According to r2SCAN, MgCrBr6 (space group R-3) has a magnetic moment of 0.25 μB/atom.
According to HSE06, Ca2Si3O8 (space group C2/m) has a mean atomic volume of 10.4 Å³/atom.
At the optB88-vdW level, NbMoAl6 (space group P4/mmm) (-4.5% uniaxial strain along [001]) shows a density of states within about 0.2 eV of the Fermi energy of 0.499 states/eV per atom, an energy relative to the unstrained structure of 23.25 meV per atom and a uniaxial stress (+ tensile, − compressive) of -10.99 GPa.
At the MACE-MPA-0 (machine-learned potential) level, Cd3CaO4 (space group Cmmm) shows a bulk modulus B0 of 114 GPa.
At the WC level, Mg2HgSnSe4 (space group Pmm2) shows a formation enthalpy of -0.82 eV per atom.
According to r2SCAN, Ca2Al3Ga5 (space group Amm2) has a longest center-to-vertex distance in the Ga coordination polyhedron of 2.615 Å.
According to PBEsol, MgNbFeAl (space group F-43m) has a mean atomic volume of 14.3 Å³/atom.
At the r2SCAN level, Mg6SnSSe6 (space group R3m) shows an elastic stiffness coefficient c13 of 38.21 GPa, an elastic stiffness coefficient c33 of 125.9 GPa, an elastic stiffness coefficient c44 of 44.45 GPa, an isotropic Poisson ratio (VRH) of 0.236, a longitudinal wave speed cL in a polycrystal of 5.294 km/s and a S-wave velocity of the polycrystalline material of 3.113 km/s.
According to HISS, CdCrRh4Ga2 (space group P4/mmm) (remark: doubtful: the average over energy may be far from the value at the Fermi level itself, and can even change the other way) has a density of states within about 0.4 eV of the Fermi energy of 0.214 states/eV per atom.
According to LDA, CuPt-ordered Ga2PAs (space group R3m) (at 2 GPa) has a mean atomic volume of 20.4 Å³/atom.
At the r2SCAN level, CuGaSnSe4 (space group I-4) shows a theoretical electronic band gap of 0.79 eV. In the lab, CuGaSnSe4 (tetragonal) shows a band gap of 1.42 eV.
According to r2SCAN, FePdPtAu5 (space group Pmm2) (remark: not the ground state) has a mean atomic volume of 16.4 Å³/atom.